* gaseous SiHF2Cl, name: chlorodifluorosilane: G0W0@ωB97X-D3(BJ)//ωB97X-D3(BJ) (remark: not checked against measurements) IE of occupied level 9, numbered from the top with degenerate levels merged 20.2 eV, IE of occupied level 10, numbered from the top with degenerate levels merged 26.4 eV, IE of occupied level 11, numbered from the top with degenerate levels merged 38.2 eV